With HSE06 ΔSCF on r2SCAN+rVV10 geometries, we obtain for a C atom (bonded to 3 H and N; one of 2 alike) of intact adsorbed HNMe2 on bare monoclinic HfO2(001) (coverage 0.95 per nm²) (remark: its lab check passed, but had no case like this; the surface is metastable, as it has a lower form) a core-level C 1s binding energy (from the vacuum level of the adsorbate-free surface, calibrated to one measured line) of 291.59 eV.
Calculations on a C atom (in C5H7CuO2; bonded to O and 2 C; one of 2 alike) of the adsorbed product of the step O-H* + Cu(acac)2 → O-Cu(acac)* + Hacac on α-cristobalite SiO2(101) with 4.9 Q³ silanols/nm² (coverage 0.61 × 10¹⁴ cm⁻²) with PBEsol ΔSCF on r2SCAN+rVV10 geometries (remark: its lab check passed, but had no case like this; the product may have lower forms) yield a core-level C 1s binding energy (from the vacuum level of the adsorbate-free surface, calibrated to one measured line) of 292.82 eV.